Computed values

crystal; space group; case; method; remark; result
a-In–Ga–Zn–O with cation ratio In:Ga:Zn = 2:1:1; -; In atom (bonded to 6 O at 2.11 to 2.39 Å), defect-free, quenched sample 4; r²SCAN with semicore states; "such values missed their lab check, which had only other elements; a learned potential made the glass; the sign means little, as η is near 1"; C_Q(¹¹⁵In) -178 MHz
dangling bond of Si3≡C• type near the SiO₂/4H-SiC(11̄00) interface; -; 0.4 Å into the 4H-SiC from interface 1; HSE06; one site in one model; "total spin magnetisation in charge state +1 0.00 μ_B; d_min of the C atom (bond to Si, q = +1) 1.839 Å; IAO atomic charge of C for the defect in charge state +1 -0.58 e"
hexagonal La2O3; P-3m1; Mn on La's site, net spin 2 μB at charge +2 and 3 μB at charge +1; HSE06; "one charge is never the lowest (negative U); such values missed their lab check"; "E(q = +2, Req of q = +1) − E(q = +2, Req of q = +2) 1.43 eV; Huang–Rhys factor S for relaxation in charge state +2 from the geometry of charge state +1 40; effective phonon energy at charge +2, +2/+1 configuration coordinate 32 meV; E(q = +1, Req of q = +2) − E(q = +1, Req of q = +1) 1.58 eV; Huang–Rhys factor S for relaxation in charge state +1 from the geometry of charge state +2 45; effective phonon energy at charge +1, +2/+1 configuration coordinate 32 meV"
a-In–Ga–Zn–O with cation ratio In:Ga:Zn = 4:2:3; -; "O atom (neighbours Zn at 1.90 Å (which has 4 O), Zn at 1.95 Å (4 O), In at 2.20 Å (5 O), In at 2.32 Å (6 O); 2.52 Å from the defect) at an O vacancy holding one H (charge -1; as H on metal; the missing O was bonded to 1 In, 1 Ga and 2 Zn; nearest metals In at 1.4 Å, In at 2.1 Å, In at 2.1 Å, Zn at 3.0 Å and Ga at 3.4 Å)"; LAK ΔSCF on r²SCAN geometries; "not checked against measurements; a learned potential made the glass; metals trap two of the electrons, and in HSE06 such forms are almost never as stable as charge +1; without the cell's charged background, about 0.2 eV higher per unit of positive charge"; O 1s core-level binding energy shift relative to the O average in the defect-free film -0.70 eV
monoclinic HfO2; P21/c; P on Hf's site, charge 0, spin 1/2, about C1 symmetry, nucleus: P with 3 O at 1.57 to 1.59 Å, part of the defect and with the most spin; PBEsol on HSE06 geometries; this charge is never the stable one; spin density integrated over the atom's Voronoi cell 0.511 electrons
Ti2AlC; P63/mmc; O trapped at a vacancy of Al, O next to 3 Ti; PBEsol on rescaled r²SCAN geometries; not checked against measurements; "ZPE-uncorrected E_bind(O_i–vacancy) with attraction taken as positive 0.50 eV; O–vacancy binding energy (relative to interstitial O, positive for attraction, with r2SCAN ZPE correction) 0.50 eV"
C₂H₅* → C₂H₄* + H* on W(110); -; -; harmonic transition-state theory on r²SCAN+rVV10//rev-vdW-DF2; the same calculation in rev-vdW-DF2 missed its lab check on barriers; "log10 kf(200 °C) in s⁻¹ 11.2; log10 kf(300 °C) in s⁻¹ 11.5; log10 kf(400 °C) in s⁻¹ 11.7; log10 of the reverse reaction rate per site in s⁻¹ at unit coverages and 300 °C 3.7"
amorphous In-Ga-Zn oxide (In:Ga:Zn = 3:2:1); -; "O atom (bonded to 1 In, 1 Ga and 1 Zn; 3.52 Å from the defect) at interstitial H (charge -1; as a hydroxyl; nearest metals Zn at 2.3 Å, In at 2.5 Å, Ga at 2.6 Å, In at 2.8 Å and In at 3.4 Å)"; r2SCAN; "not checked against measurements; a learned potential made the glass; it may ionize in a larger cell; metals trap two of the electrons, and in HSE06 such forms are almost never as stable as charge +1; without the cell's charged background, about 0.2 eV higher per unit of positive charge; with the core hole its sign may differ"; "initial-state oxygen 1s core-electron binding energy minus its mean value in the film without defects -0.27 eV; O 1s binding energy shift without final-state effects, relative to the same atom in the absence of the defect 0.14 eV"
(213̄2) twin interface in Hf (hcp); -; -; r2SCAN; "may depend on the cell's size; the boundary is a wide layer"; largest cavity radius, center to nearest nucleus 2.24 Å
reaction CN* → C* + N* on Si-terminated NiSi₂(111); -; -; harmonic transition-state theory on rev-vdW-DF2; "this method missed its lab check on barriers; the surface itself rearranges; a much lower path may exist"; "log10 kf(200 °C) in s⁻¹ -18.1; log10 kf(300 °C) in s⁻¹ -13.0; log10 kf(400 °C) in s⁻¹ -9.4"
free-standing monolayer WSSe (Janus 2H); -; -; rev-vdW-DF2; -; theoretical bandgap energy (Eg) 1.74 eV
a-In–Ga–Zn–O with cation ratio In:Ga:Zn = 1:2:1; -; "H atom (no metal; nearest O at 2.10 and 2.52 Å) with the most spin in its sphere at interstitial H (charge 0; as unbonded H; nearest metals Zn at 2.3 Å, Ga at 2.5 Å, Zn at 2.7 Å, Ga at 2.7 Å and In at 2.7 Å)"; LAK on r²SCAN geometries; "a learned potential made the glass; this form is never the stable one in HSE06"; s-orbital spin population in the atom's PAW sphere 0.333 electrons
beta-SiC; -; substitutional Zr impurity at the C site, neutral, Zr relaxed off the site, like an interstitial beside a vacancy; r²SCAN + T-matrix and Boltzmann transport; "this method missed its lab check; may not be converged in the phonon mesh"; "κph (T = 300 K, n_def = 1 × 10¹⁷ cm⁻³) 501 W m-1 K-1; lattice thermal conductivity κL (300 K, 1e18 defects/cm³) 470 W m-1 K-1; κph (T = 300 K, n_def = 1 × 10¹⁹ cm⁻³) 337 W m-1 K-1; lattice thermal conductivity at 300 K for a defect concentration of 1 × 10²⁰ cm⁻³ 143 W m-1 K-1"
interstitial H at the coincidence interface of tetragonal MoSi2(110) with Ti(0001); -; one solute atom per 0.71 nm², matched at 4:9 surface cells, rotated by 0.1°, Ti strained by 2.8% and 2.5%; RPBE; "not checked against measurements; an idealized interface, with no sites tried inside the Ti"; minimum segregation energy over all sites, referenced to an interstitial site in bulk MoSi₂ (negative = attractive) -1.75 eV
rock-salt MgO with 6 Be for Mg in 16 formula units; -; lowest arrangement found, stress-free, space group P1, pseudocubic axes a ≤ b ≤ c, single domain at 0 K and fixed strain; LDA; "not checked against measurements; the rock-salt cell is probably only metastable; the rock-salt cell is far from its ideal form; r2SCAN+rVV10 misses the rise in permittivity seen in real (Be,Mg)O films"; "c-axis large-signal dielectric constant κ for a ±1 MV/cm field swing 16.4; field-induced polarization at 1 MV/cm along c (stiffer field polarity) 1.36 μC/cm²; stored energy density at 1 MV/cm along c (stiffer field polarity) 0.68 J/cm³; P(1 MV/cm) − P(0) along c in the softer sense 1.38 μC/cm²; energy storage density at 1 MV/cm in the softer direction along the c axis 0.69 J/cm³"
free-standing α-Al₂O₃(0001) slab (corundum, R3̄c) with 4 cation layers; -; indexed on a 4.8 × 4.8 × 13.0 Å cell, bare; one-shot HSE06 on r²SCAN+rVV10 orbitals and geometries; "not checked against measurements; the k-mesh can miss a band edge"; "ionization energy averaged over both surfaces 7.50 eV; χ (mean of both faces) 1.27 eV; theoretical energy band gap (counting any surface states) 6.2 eV"
hydrogen-terminated silicon (100)-(2×1) with one hydrogen atom at each end of every dimer; -; "band of the antisymmetric C-H stretch of CH2 bonded to C and Si (mixed with the antisymmetric C-H stretch of CH2 bonded to two C; one mode per cell) at the reacting site after the step Si-H* + Si(nPr)(OMe)3 → Si-Si(nPr)(OMe)2* + MeOH, 1.2 nm² cell"; r²SCAN+rVV10; "not checked against measurements; this method's intensities are noisy on Si and Ge, and weak ones by twofold or more; the product may have lower forms"; IR intensity per cell from the dynamic dipole normal to the surface 6.8 km/mol
amorphous In-Zn oxide (In:Zn = 1:2); -; O atom (bonded to 1 In and 3 Zn at 1.88 to 2.09 Å), defect-free, quenched sample 2; LAK on r²SCAN geometries; "such values missed their lab check; a learned potential made the glass"; ¹⁷O QCC (C_Q) 2.30 MHz
gaseous FeH2(CO); -; name: carbonyldihydridoiron; CCSD(T)//ωB97X-D3(BJ); "not checked against measurements; a ground state's spin is unsure"; "vertical ionisation energy (VIE) 8.81 eV; adiabatic ionization energy (AIE) including structural rearrangement of the cation 6.61 eV"
gaseous AlH3(PH3); -; name: trihydrido(phosphine)aluminium; ωB97M-V without VV10//ωB97X-D3(BJ); -; dipole moment 4.14 D
cyclic CH₂CH₂CH₂CH₂CH₂CH adsorbed on the Ir(211) surface; -; -; rev-vdW-DF2; -; "minimum bond length from adsorbed-species carbon to surface iridium 2.10 Å; minimum bond length from adsorbed-species hydrogen to surface iridium 1.80 Å; intramolecular C–H bond length of the adsorbed species 1.23 Å; r_max(C–C), adsorbate-internal bonds 1.54 Å"
an isolated pair of neutral Tl and Pb atoms; -; lowest electronic state found, relative to the separate atoms; scalar-relativistic MP2; "not checked against measurements; lacks spin-orbit coupling, which matters here"; "interaction potential at an internuclear distance of 2 Å 4.500 eV; interaction potential at an internuclear distance of 2.2 Å 1.004 eV; interaction potential at an internuclear distance of 2.4 Å -0.830 eV; interaction potential at an internuclear distance of 2.6 Å -1.620 eV"
gas-phase reaction AlH2(iPr) → AlH3 + propene; -; -; CCSD(T)//PBE0-D3(BJ); the same calculation in ωB97M-V missed its lab check; HTS − H_reactants at 298 K, single step 117.5 kJ/mol
half-monolayer (2×1) phase of O in triply coordinated sites on Mo(110); -; "F atom (bonded to C, and to Mo of the surface; one of 3 alike) of intact adsorbed hexafluorobutadiene, coverage 0.89 per nm²"; PBEsol ΔSCF on r²SCAN+rVV10 geometries; "not checked against measurements; a bond of the surface opens"; core-level shift (CLS) of F 1s, after addition of the surface's pre-adsorption work function, with respect to F bonded to C and 1.31 Å from its heavy neighbour in the free C₄F₆ molecule -3.68 eV